Calculated properties

At the PBEsol + spin-orbit coupling level, ZnPt2PdSc4 (space group R-3m) shows a (1/ρ)(dρ/dT) at room temperature of 0.35 % per K, a resistivity ρ at T = 77 K of 8.9 uOhm cm, a 8 nm wire resistivity at room temperature along the best of three axes of 55 uOhm cm, a current-weighted carrier mean free path ℓ (300 K) of 3.7 nm, a Drude lifetime τ_D at room temperature of 7.6 fs and an electronic thermal conductivity from the Wiedemann–Franz law at room temperature of 18 W m-1 K-1.

At the r2SCAN meta-GGA level, Zr6GaBi2 (space group P-62m) shows a (1/ρ)(dρ/dT) at room temperature of 0.36 % per K, a resistivity ρ at T = 77 K of 9.2 uOhm cm, a 8 nm wire resistivity at room temperature along the best of three axes of 45 uOhm cm, a current-weighted carrier mean free path ℓ (300 K) of 8.6 nm, a Drude lifetime τ_D at room temperature of 25 fs and an electronic thermal conductivity from the Wiedemann–Franz law at room temperature of 13 W m-1 K-1.

According to PBEsol + spin-orbit coupling, PtMg2Sr (space group Cmcm) has a (1/ρ)(dρ/dT) at room temperature of 0.36 % per K, a resistivity ρ at T = 77 K of 3.9 uOhm cm, a 8 nm wire resistivity at room temperature along the best of three axes of 25 uOhm cm, a current-weighted carrier mean free path ℓ (300 K) of 10 nm, a Drude lifetime τ_D at room temperature of 16 fs and an electronic thermal conductivity from the Wiedemann–Franz law at room temperature of 34 W m-1 K-1.

At the r2SCAN meta-GGA level, NbTi4C4 (space group I4/m) shows a (1/ρ)(dρ/dT) at room temperature of 0.47 % per K, a resistivity ρ at T = 77 K of 2.8 uOhm cm, a 8 nm wire resistivity at room temperature along the best of three axes of 43 uOhm cm, a current-weighted carrier mean free path ℓ (300 K) of 5.0 nm, a Drude lifetime τ_D at room temperature of 11 fs and an electronic thermal conductivity from the Wiedemann–Franz law at room temperature of 23 W m-1 K-1.

According to r2SCAN meta-GGA, Zn3Ho (space group Pnma) has a (1/ρ)(dρ/dT) at room temperature of 0.35 % per K, a resistivity ρ at T = 77 K of 6.9 uOhm cm, a 8 nm wire resistivity at room temperature along the best of three axes of 42 uOhm cm, a current-weighted carrier mean free path ℓ (300 K) of 5.3 nm, a Drude lifetime τ_D at room temperature of 9.5 fs and an electronic thermal conductivity from the Wiedemann–Franz law at room temperature of 21 W m-1 K-1.

At the r2SCAN meta-GGA level, CoSrSi (space group P4/nmm) shows a (1/ρ)(dρ/dT) at room temperature of 0.38 % per K, a resistivity ρ at T = 77 K of 2.4 uOhm cm, a 8 nm wire resistivity at room temperature along the best of three axes of 27 uOhm cm, a current-weighted carrier mean free path ℓ (300 K) of 13 nm, a Drude lifetime τ_D at room temperature of 26 fs and an electronic thermal conductivity from the Wiedemann–Franz law at room temperature of 41 W m-1 K-1.

At the r2SCAN meta-GGA level, EuGe2-type SrGe2 shows a (1/ρ)(dρ/dT) at room temperature of 0.36 % per K, a resistivity ρ at T = 77 K of 9.4 uOhm cm, a 8 nm wire resistivity at room temperature along the best of three axes of 140 uOhm cm, a current-weighted carrier mean free path ℓ (300 K) of 27 nm, a Drude lifetime τ_D at room temperature of 35 fs and an electronic thermal conductivity from the Wiedemann–Franz law at room temperature of 13 W m-1 K-1.

According to r2SCAN meta-GGA, Ca2Pd3Ge (space group R-3m) has a (1/ρ)(dρ/dT) at room temperature of 0.35 % per K, a resistivity ρ at T = 77 K of 2.4 uOhm cm, a 8 nm wire resistivity at room temperature along the best of three axes of 22 uOhm cm, a current-weighted carrier mean free path ℓ (300 K) of 16 nm, a Drude lifetime τ_D at room temperature of 21 fs and an electronic thermal conductivity from the Wiedemann–Franz law at room temperature of 55 W m-1 K-1.

According to r2SCAN meta-GGA, Al5Ba3 (space group P6_3/mmc) has a (1/ρ)(dρ/dT) at room temperature of 0.35 % per K, a resistivity ρ at T = 77 K of 26 uOhm cm, a 8 nm wire resistivity at room temperature along the best of three axes of 140 uOhm cm, a current-weighted carrier mean free path ℓ (300 K) of 3.5 nm, a Drude lifetime τ_D at room temperature of 6.1 fs and an electronic thermal conductivity from the Wiedemann–Franz law at room temperature of 5.5 W m-1 K-1.

According to PBEsol + spin-orbit coupling, L10 ZnPt (space group P4/mmm) has a (1/ρ)(dρ/dT) at room temperature of 0.35 % per K, a resistivity ρ at T = 77 K of 0.68 uOhm cm, a 8 nm wire resistivity at room temperature along the best of three axes of 13 uOhm cm, a current-weighted carrier mean free path ℓ (300 K) of 33 nm, a Drude lifetime τ_D at room temperature of 27 fs and an electronic thermal conductivity from the Wiedemann–Franz law at room temperature of 210 W m-1 K-1.

At the r2SCAN meta-GGA level, NiCaGe2 (space group Cmcm) shows a (1/ρ)(dρ/dT) at room temperature of 0.36 % per K, a resistivity ρ at T = 77 K of 3.8 uOhm cm, a 8 nm wire resistivity at room temperature along the best of three axes of 28 uOhm cm, a current-weighted carrier mean free path ℓ (300 K) of 6.4 nm, a Drude lifetime τ_D at room temperature of 9.4 fs and an electronic thermal conductivity from the Wiedemann–Franz law at room temperature of 33 W m-1 K-1.

At the r2SCAN meta-GGA level, Ti3C2O (space group C2/m) shows a (1/ρ)(dρ/dT) at room temperature of 0.49 % per K, a resistivity ρ at T = 77 K of 0.81 uOhm cm, a 8 nm wire resistivity at room temperature along the best of three axes of 30 uOhm cm, a current-weighted carrier mean free path ℓ (300 K) of 7.1 nm, a Drude lifetime τ_D at room temperature of 13 fs and an electronic thermal conductivity from the Wiedemann–Franz law at room temperature of 42 W m-1 K-1.

At the r2SCAN meta-GGA level, TiSc4N5 (space group I4/mmm) shows a (1/ρ)(dρ/dT) at room temperature of 0.44 % per K, a resistivity ρ at T = 77 K of 2.5 uOhm cm, a 8 nm wire resistivity at room temperature along the best of three axes of 52 uOhm cm, a current-weighted carrier mean free path ℓ (300 K) of 11 nm, a Drude lifetime τ_D at room temperature of 12 fs and an electronic thermal conductivity from the Wiedemann–Franz law at room temperature of 24 W m-1 K-1.

At the r2SCAN meta-GGA level, ZnAgPd2 (space group P4/mmm) shows a (1/ρ)(dρ/dT) at room temperature of 0.35 % per K, a resistivity ρ at T = 77 K of 0.50 uOhm cm, a 8 nm wire resistivity at room temperature along the best of three axes of 20 uOhm cm, a current-weighted carrier mean free path ℓ (300 K) of 47 nm, a Drude lifetime τ_D at room temperature of 40 fs and an electronic thermal conductivity from the Wiedemann–Franz law at room temperature of 260 W m-1 K-1.

At the r2SCAN meta-GGA level, LaRh (space group Cmcm) shows a (1/ρ)(dρ/dT) at room temperature of 0.34 % per K, a resistivity ρ at T = 77 K of 6.3 uOhm cm, a 8 nm wire resistivity at room temperature along the best of three axes of 38 uOhm cm, a current-weighted carrier mean free path ℓ (300 K) of 11 nm, a Drude lifetime τ_D at room temperature of 18 fs and an electronic thermal conductivity from the Wiedemann–Franz law at room temperature of 25 W m-1 K-1.

At the r2SCAN meta-GGA level, Sc2NiAg (space group P4/mmm) shows a (1/ρ)(dρ/dT) at room temperature of 0.35 % per K, a resistivity ρ at T = 77 K of 4.2 uOhm cm, a 8 nm wire resistivity at room temperature along the best of three axes of 26 uOhm cm, a current-weighted carrier mean free path ℓ (300 K) of 4.6 nm, a Drude lifetime τ_D at room temperature of 7.6 fs and an electronic thermal conductivity from the Wiedemann–Franz law at room temperature of 35 W m-1 K-1.

According to r2SCAN meta-GGA, Cu4Hf3Si2 (space group P-62m) has a (1/ρ)(dρ/dT) at room temperature of 0.37 % per K, a resistivity ρ at T = 77 K of 8.3 uOhm cm, a 8 nm wire resistivity at room temperature along the best of three axes of 69 uOhm cm, a current-weighted carrier mean free path ℓ (300 K) of 5.6 nm, a Drude lifetime τ_D at room temperature of 15 fs and an electronic thermal conductivity from the Wiedemann–Franz law at room temperature of 14 W m-1 K-1.

At the r2SCAN meta-GGA level, Al2Zn2Pr (space group I4/mmm) shows a (1/ρ)(dρ/dT) at room temperature of 0.37 % per K, a resistivity ρ at T = 77 K of 2.0 uOhm cm, a 8 nm wire resistivity at room temperature along the best of three axes of 33 uOhm cm, a current-weighted carrier mean free path ℓ (300 K) of 15 nm, a Drude lifetime τ_D at room temperature of 16 fs and an electronic thermal conductivity from the Wiedemann–Franz law at room temperature of 57 W m-1 K-1.

According to r2SCAN meta-GGA, AuPt4Y (space group F-43m) has a (1/ρ)(dρ/dT) at room temperature of 0.34 % per K, a resistivity ρ at T = 77 K of 5.6 uOhm cm, a 8 nm wire resistivity at room temperature along the best of three axes of 42 uOhm cm, a current-weighted carrier mean free path ℓ (300 K) of 5.1 nm, a Drude lifetime τ_D at room temperature of 7.1 fs and an electronic thermal conductivity from the Wiedemann–Franz law at room temperature of 30 W m-1 K-1.

At the PBEsol + spin-orbit coupling level, Sc4Sn2CN (space group P-3m1) shows a (1/ρ)(dρ/dT) at room temperature of 0.38 % per K, a resistivity ρ at T = 77 K of 3.0 uOhm cm, a 8 nm wire resistivity at room temperature along the best of three axes of 22 uOhm cm, a current-weighted carrier mean free path ℓ (300 K) of 9.7 nm, a Drude lifetime τ_D at room temperature of 14 fs and an electronic thermal conductivity from the Wiedemann–Franz law at room temperature of 38 W m-1 K-1.

At the r2SCAN meta-GGA level, AlCuY (space group P-62m) shows a (1/ρ)(dρ/dT) at room temperature of 0.36 % per K, a resistivity ρ at T = 77 K of 5.0 uOhm cm, a 8 nm wire resistivity at room temperature along the best of three axes of 32 uOhm cm, a current-weighted carrier mean free path ℓ (300 K) of 5.1 nm, a Drude lifetime τ_D at room temperature of 9.9 fs and an electronic thermal conductivity from the Wiedemann–Franz law at room temperature of 23 W m-1 K-1.

According to PBEsol + spin-orbit coupling, Cu2GeTe3 (space group Imm2) has a (1/ρ)(dρ/dT) at room temperature of 0.35 % per K, a resistivity ρ at T = 77 K of 15 uOhm cm, a 8 nm wire resistivity at room temperature along the best of three axes of 140 uOhm cm, a current-weighted carrier mean free path ℓ (300 K) of 13 nm, a Drude lifetime τ_D at room temperature of 29 fs and an electronic thermal conductivity from the Wiedemann–Franz law at room temperature of 9.8 W m-1 K-1.

According to PBEsol + spin-orbit coupling, CaIrSi3 (space group I4mm) has a (1/ρ)(dρ/dT) at room temperature of 0.38 % per K, a resistivity ρ at T = 77 K of 4.1 uOhm cm, a 8 nm wire resistivity at room temperature along the best of three axes of 40 uOhm cm, a current-weighted carrier mean free path ℓ (300 K) of 5.5 nm, a Drude lifetime τ_D at room temperature of 8.3 fs and an electronic thermal conductivity from the Wiedemann–Franz law at room temperature of 23 W m-1 K-1.

According to r2SCAN meta-GGA, Zn3Zr3N (space group Fd-3m) has a (1/ρ)(dρ/dT) at room temperature of 0.38 % per K, a resistivity ρ at T = 77 K of 17 uOhm cm, a 8 nm wire resistivity at room temperature along the best of three axes of 160 uOhm cm, a current-weighted carrier mean free path ℓ (300 K) of 3.0 nm, a Drude lifetime τ_D at room temperature of 10 fs and an electronic thermal conductivity from the Wiedemann–Franz law at room temperature of 5.9 W m-1 K-1.